DFT results

r2SCAN+U predicts that Mn1 Np1 O4 [Cmmm] has a theoretical whole band gap of the insulating spin of 2.90 eV.

r²SCAN gives Ba2 In1 O6 Pt1 [Fm-3m] a theoretical whole band gap of the insulating spin of 0.91 eV.

r2SCAN+U+rVV10 gives Ag2 Cl5 Cu1 Na1 [Cmc2<sub>1</sub>] a theoretical whole band gap of the insulating spin of 2.77 eV.

r2SCAN+U gives EuNpO4 [R-3m] a theoretical whole band gap of the insulating spin of 3.23 eV.

r²SCAN predicts that Bi2 O6 Rh1 Zn1 [R3] has a theoretical whole band gap of the insulating spin of 1.55 eV.

r²SCAN gives Ac4 O7 Rh1 [C2/m] a theoretical whole band gap of the insulating spin of 1.25 eV.

r2SCAN+rVV10 gives Am1 Rb1 Se2 [R-3m] a theoretical whole band gap of the insulating spin of 3.23 eV.

r2SCAN+U predicts that Na2NiRh3F12 [R-3m] has a theoretical whole band gap of the insulating spin of 1.74 eV.